Simulation summary

monoclinic ordered Sn0.3Ge0.4Si0.3 (Cm, #8), under biaxial strain of +1% in the (11-20) plane / revTPSS / calculated band gap: 0.00 eV
rhombohedral Ta2VTi2C5 (R-3m, #166), under biaxial strain of +0.75% in the (0001) plane / r²SCAN / lattice constant a: 3.106 Å / lattice constant c: 37.39 Å / density: 9.069 g/cm³ / mean distance to the nearest neighbour: 2.175 Å / shortest distance from C to its first shell of neighbours: 2.135 Å / longest distance from C to its first shell of neighbours: 2.216 Å
monoclinic MnCrSi2 (P2_1, #4) / LDA / magnetic moment: 0.53 μB per atom
MgZn3O4 (P3m1), -1.5% biaxial strain in the (0001) plane / r²SCAN / electron effective mass: 0.24 electron masses
monoclinic WTa3Si2 (C2, #5) / optB88-vdW / density of states within about 0.4 eV of the Fermi level: 0.650 states/eV per atom
zinc-blende BP (F-43m) / PBE0 / calculated band gap: 2.86 eV; vs experiment: band gap 2.0 eV (298 K)
cubic perovskite barium titanate / B3LYP / calculated band gap: 3.56 eV; vs experiment: band gap 3.41 eV (thermal gap from high-temperature equilibrium conductivity (above 600 C), conductivity minimum vs PO2)
monoclinic Pt2MoNb (Pm, #6), (001)-plane biaxial strain: +2%, cell clamped out of plane / MACE-MPA-0 (machine-learned potential) / energy relative to the unstrained cell: 18.70 meV/atom / mean in-plane stress, positive in tension: 8.831 GPa
trigonal selenium, under biaxial strain of -2.4% in the (10-10) plane / HSE06@PBE / calculated band gap: 1.17 eV; vs experiment: unstrained Se (P3121): band gap 1.8 eV (0 K)
tetragonal In3P2Sb (I-4m2, #119) / WC / elastic constant C44: 32.54 GPa / Poisson's ratio (Hill average): 0.304 / Vickers hardness (empirical estimate): 3.915 GPa / longitudinal speed of sound in a polycrystal: 4.246 km/s / transverse speed of sound in a polycrystal: 2.254 km/s / elastic Debye temperature: 245.1 K
CdMg7 (P-6m2) / PET-OMat-S (machine-learned potential) / volume: 22.3 Å³ per atom
trigonal Mo2WN3 (P-3m1, #164) / PET-MAD-S 1.6 (machine-learned potential) / bulk modulus: 308 GPa
trigonal ZnCdBeTe3 (P3m1, #156) / RPBE+D3 / calculated smallest direct gap: 1.192 eV
rhombohedral LaRbF4 (R-3m, #166), (0001)-plane biaxial strain: +1.6%, cell clamped out of plane / optB88-vdW / energy relative to the unstrained cell: 3.884 meV/atom / mean in-plane stress, positive in tension: 1.976 GPa
triclinic Ni2B2O5 (P-1, #2) / PBE+U / volume: 9.6 Å³ per atom
tetragonal ordered MgS0.5Se0.5 (P-4m2, #115), under biaxial strain of +1.2% in the (001) plane / GGA-PBE / static dielectric constant: 7.1
PtSnSe4, ultrathin sheet, uniaxially strained in-plane by +1.2%, normal to a shortest lattice vector / PET-OMAD-S+D3(BJ) (machine-learned potential) / lowest optical phonon at the zone centre (negative if imaginary): 74.48 cm⁻¹
monoclinic BiMnS2Cl (C2/m, #12), under biaxial strain of +1% in the (001) plane / GGA-PBEsol (remark: doubtful: the gap is so narrow that the bands may be inverted) / electron effective mass: 0.65 electron masses
trigonal ordered Ge0.625Sn0.375 (P3m1, #156), under biaxial strain of -1% in the (11-20) plane / PBE+D3 / volume: 27.8 Å³ per atom
PbGe3O8 (Cmmm) / revPBE / volume: 11.5 Å³ per atom
tetragonal LaLiSb2O7 (I-4m2, #119) / r²SCAN (remark: doubtful) / hole mass (harmonic mean over directions): 5.859 m_e
cubic AlIr3 (Pm-3m, #221) / rev-vdW-DF2 / density of states within about 0.2 eV of the Fermi level: 1.042 states/eV per atom / mean Fermi velocity: 3.313 10⁵ m/s
rhombohedral InAlAsBi (R3m, #160) / SevenNet-l3i5 (machine-learned potential) / volume: 31.9 Å³ per atom
trigonal ordered In0.5Ga0.5N (P3m1, #156), under biaxial strain of +2% in the (10-10) plane / GFN1-xTB (tight binding) (remark: without LO-TO splitting) / highest zone-center phonon: 444 cm⁻¹